First-principles data

[DFT-r2SCAN] WCaSr₂O₆ (space group P2₁/c, No. 14), (10-1) slab, terminated by O over O: outer atoms move out from slab middle (O) = -0.26 Å
[DFT-HSE06] PdZnSr₃O₆ (space group R-3c, No. 167), point defect V_O: transition level above valence band (+2/+1) = 0.55 eV, transition level below conduction band (+2/+1) = 3.28 eV, transition level above valence band (+1/0) = 1.62 eV, transition level below conduction band (+1/0) = 2.20 eV, transition level above valence band (0/-1) = 2.75 eV, transition level below conduction band (0/-1) = 1.08 eV
[r2SCAN+rVV10 with HSE06 band edges] TiBa₄Sb₄ (space group P4₂/nmc, No. 137), point defect La_Ba: transition level above valence band (+1/0) = 0.76 eV, transition level below conduction band (+1/0) = 0.33 eV
[DFT-r2SCAN] Ti3VC3 (space group Cmcm), (010) surface, ending in Ti over Ti2C3: outer atoms move out from slab middle (Ti) = -0.04 Å
[DFT-r2SCAN] B1 HfN, (100) slab, terminated by HfN over HfN: work function = 2.11 eV [measured: HfN (Fm-3m): work function = 3.7 eV]
[DFT-r2SCAN] ScC (space group Pnma, No. 62): energy of formation = -0.59 eV per atom
[DFT-r2SCAN] MoFeN₂ (space group P6₃/mmc, No. 194), (10-14) slab, terminated by N over FeMo: moment within spheres of topmost atoms (Fe) = 2.86 μB
[r2SCAN+rVV10] SnMgCu₂Te₄ (space group I-4, No. 82), (110) slab, terminated by Te over CuMg, from the bulk band edges: ionization potential = 5.25 eV
[r2SCAN with HSE06 band edges] zircon-type VLuO₄ (space group I4₁/amd, No. 141), point defect Vac_Lu, in the growth limit that most favours this defect (remark: further charges may be stable): formation energy with Fermi level at valence band top (charge -3) = 11.67 eV
[DFT-HSE06] SrAs₂O₆ (space group P-31m, No. 162), point defect F_O (remark: further charges may be stable): transition level above valence band (+1/-1) = 4.47 eV, transition level below conduction band (+1/-1) = 1.12 eV
[DFT-r2SCAN] Ca3Ga2N4 (space group C2/c), (100) surface, ending in half a plane of Ca over CaN: empty surface states below conduction bottom = 1.74 eV, tensile surface stress averaged over directions = 1.6 N/m
[r2SCAN+U+rVV10] CoC₂O₄·2H₂O (space group C2/c, No. 15), (001) slab, terminated by 2 O over CH₂, pattern: 1 of 2 that end so, from the bulk band edges: electron affinity = 4.70 eV
[r2SCAN with HSE06 band edges] BiAgCa₂S₄ (space group Fmm2, No. 42), vanadium at the Ca position, in the growth limit that most favours this defect: formation energy with Fermi level in mid gap = 0.93 eV
[DFT-r2SCAN] PrSc₃B₄O₁₂ (space group C2/c, No. 15), (11-1) slab, terminated by O over 2 O (remark: 4f levels left out): filled surface states above valence top = 0.57 eV, empty surface states below conduction bottom = 0.35 eV, tensile surface stress averaged over directions = 1.8 N/m
[r2SCAN with HSE06 band edges] ZnAgPO₄ (space group P2₁, No. 4), point defect Li_Zn, 2a position, fractional coordinates 0.48, 0.69, 0.17, equilibrated with the crystal's decomposition phases (remark: further charges may be stable): formation energy with Fermi level at valence band top (charge 0) = 0.78 eV, formation energy with Fermi level at valence band top (charge -1) = 2.51 eV
[r2SCAN with HSE06 band edges] TiScSbO₆ (space group P-31c, No. 163), point defect Al_Ti (remark: further charges may be stable): zero phonon line (electron capture at charge 0) = 3.27 eV, relaxation energy (electron capture at charge 0) = 1.22 eV, mean phonon energy (electron capture at charge 0) = 61 meV, lower bound on the Huang Rhys factor (electron capture at charge 0) = 20.1, classical barrier to nonradiative capture (electron capture at charge 0) = 0.86 eV, emission peak if radiative (electron capture at charge 0) = 2.05 eV